Calculated properties

Crystal & Theory & Remark & Ru-Cl distance in the transition state (breaking bond) [Å] & Magnitude of the transition state's imaginary frequency (rigid slab) [cm-1] & Net Bader charge on the adsorbate in the transition state [e] & Zero-point correction to the forward barrier [eV] \\
\hline
the reaction RuCl4* → RuCl3* + Cl* on Al/Ru-terminated RuAl(110) & rev-vdW-DF2 & it probably has a faster way to split & 3.01 & 104 & -1.74 & -0.02 \\